First-principles data

Crystal	Space group	Case	Theory	Remark	Result
V$_4$CrFe$_3$	P4/mmm	neutral point defect Vac$_{\mathrm{Cr}}$, 32-atom supercell, referenced to the pure elements	r²SCAN	doubtful	E$_{form}$ 3.00 eV
(110) NiCu$_2$Al$_3$ surface	P4/mmm	10.4-Å-thick slab	HSE03	doubtful: it includes the strain energy of another functional's geometry	E$_{surf}$ 1.16 J m-2
wolframite-type ScTaO$_4$	P2/c	point defect In$_{\mathrm{Ta}}$, site fraction 1/8	r2SCAN+rVV10	-	computed largest energy gap near the Fermi level 3.808 eV; computed gap between the highest occupied and lowest unoccupied levels 0.545 eV
K2MgGeS4	C2	(100) surface, 3.5 Å film	PBEsol	-	ionization energy 5.57 eV